Calculated properties

r²SCAN+rVV10 gives SrZrN$_{2}$ [#166] a shear modulus of 119 GPa and a Young's modulus of 289 GPa.
r²SCAN gives LiRhB [#70] a net moment of 0.0 μB per atom.
r²SCAN predicts that Ce2N2Se [P-3m1] has a density of 6.88 g/cm³ and a cohesive energy of 5.91 eV/atom.
r²SCAN+rVV10 predicts that FrTlY$_{2}$Te$_{4}$ [#10] has an energy of formation of -1.4 eV per atom.
PBE gives TbGaF$_{6}$ [#225] a volume of 17 Å³ per atom.
HSE06 predicts that InHfF$_{7}$ [#38] has a theoretical band gap of 7.1 eV.
r²SCAN predicts that Rh$_{4}$Pt$_{2}$BeAl$_{6}$ [#166] has a volume of 14 Å³ per atom.
r²SCAN gives EuOs$_{3}$B$_{2}$ [#191] a theoretical band gap of 0.0 eV.
r²SCAN gives LuRu3B [Pm-3m] an energy of formation of -0.3 eV per atom.
r²SCAN+U predicts that LaCrIrO$_{6}$ [#149] has a density of 6.73 g/cm³.
r²SCAN predicts that Sr$_{2}$Fe$_{4}$GeP$_{3}$ [#38] has a net moment of 0.0 μB per atom.
r²SCAN predicts that HoCo3B2 [P6/mmm] has a density of 9.48 g/cm³, an energy above competing phases of 17 meV/atom and a states at Fermi level of 0.32 per eV per atom.